Task: estimate the DFT (PBEsol) result for Co5Ni3Fe2 (Amm2) (on the lattice of Co5Ni3Pt2).
Answer: mean NN distance 2.510 Å and ⟨d⟩ from the Fe site to its 12 NNs 2.537 Å

Q: What does r2SCAN meta-GGA give for YLuTa<sub>2</sub>N<sub>4</sub>O<sub>2</sub> (Fmm2) (constrained to the LaLuTa<sub>2</sub>N<sub>4</sub>O<sub>2</sub> lattice)?
A: The mean NN distance is 2.095 Å and the ⟨d⟩ from the Y site to its 8 NNs is 2.620 Å.

Q: What does r2SCAN meta-GGA give for NbIrCo<sub>2</sub> (Amm2) (+2% [010] uniaxial strain, lateral dimensions fixed)?
A: The mean NN distance is 2.567 Å, the shortest Co nearest-neighbour distance is 2.541 Å and the largest Co–ligand distance in the first coordination shell is 2.911 Å.

Q: What does r2SCAN meta-GGA give for PdAuCu3 (C2/c) (+4.5% shear strain between [010] and [100])?
A: The mean NN distance is 2.554 Å, the shortest Cu nearest-neighbour distance is 2.491 Å and the largest Cu–ligand distance in the first coordination shell is 2.819 Å.

Task: estimate the r2SCAN meta-GGA result for Sr2WAgO6 (C2/m) (+3.6% uniaxial strain along [001], other dimensions held).
Answer: mean NN distance 2.077 Å, shortest Sr nearest-neighbour distance 2.515 Å and largest Sr–ligand distance in the first coordination shell 2.876 Å

Q: What does r2SCAN meta-GGA give for η-AuSn<sub>4</sub> (Ccce) (under +1.8% shear between [001] and [100])?
A: The mean NN distance is 2.890 Å, the shortest Sn nearest-neighbour distance is 2.885 Å and the largest Sn–ligand distance in the first coordination shell is 3.082 Å.

Task: estimate the DFT (PBEsol) result for InGaPSb (P3m1) (constrained to the InGaAsSb lattice).
Answer: mean NN distance 2.523 Å and ⟨d⟩ from the P site to its 4 NNs 2.566 Å

Q: What does r2SCAN meta-GGA give for ordered Ta<sub>0.6</sub>Nb<sub>0.4</sub>C (Immm) (+2.25% (010) biaxial strain, out-of-plane dimension fixed)?
A: The mean NN distance is 2.237 Å, the shortest Nb nearest-neighbour distance is 2.237 Å and the largest Nb–ligand distance in the first coordination shell is 2.306 Å.

Task: estimate the HSE06 hybrid DFT result for rhombohedral barium bismuthate (-3% [0001] uniaxial strain, lateral dimensions fixed).
Answer: mean NN distance 2.234 Å, shortest Bi nearest-neighbour distance 2.096 Å and largest Bi–ligand distance in the first coordination shell 2.285 Å

Task: estimate the DFT (PBEsol) result for Co<sub>4</sub>NiPt<sub>3</sub> (Cm) (constrained to the Co<sub>4</sub>PdPt<sub>3</sub> lattice).
Answer: mean NN distance 2.459 Å and ⟨d⟩ from the Ni site to its 13 NNs 2.682 Å

Task: estimate the HSE06 hybrid DFT result for hexagonal ordered Cs₂Rb₀.₅K₀.₅As (P6̄m2) (keeping the Cs₄RbKSb₂ lattice).
Answer: mean NN distance 3.837 Å and ⟨d⟩ from the As site to its 11 NNs 4.013 Å

Q: What does r2SCAN meta-GGA give for LaZn<sub>4</sub> (Cmcm) (under +5.4% shear between [001] and [100])?
A: The mean NN distance is 2.645 Å, the shortest Zn nearest-neighbour distance is 2.478 Å and the largest Zn–ligand distance in the first coordination shell is 3.019 Å.

Q: What does r2SCAN meta-GGA give for V<sub>4</sub>TiC<sub>5</sub> (R-3m) (+2% (0001) biaxial strain, out-of-plane dimension fixed)?
A: The mean NN distance is 2.106 Å, the shortest C nearest-neighbour distance is 2.083 Å and the largest C–ligand distance in the first coordination shell is 2.156 Å.

Q: What does r2SCAN+D3(BJ) give for zirconium ditelluride (P6<sub>3</sub>mc) (+3.6% [11-20] uniaxial strain, lateral dimensions fixed)?
A: The mean NN distance is 2.904 Å.

Q: What does DFT (PBEsol) give for MgTiFe<sub>4</sub> (F-43m) (+1% [111] uniaxial strain, lateral dimensions fixed) (remark: doubtful)?
A: The mean NN distance is 2.494 Å, the shortest Mg nearest-neighbour distance is 2.766 Å and the largest Mg–ligand distance in the first coordination shell is 2.913 Å.

Task: estimate the r2SCAN meta-GGA result for ScRhGe (P-62m) (+1.6% [11-20] uniaxial strain, lateral dimensions fixed).
Answer: mean NN distance 2.621 Å, shortest Rh nearest-neighbour distance 2.521 Å and largest Rh–ligand distance in the first coordination shell 3.132 Å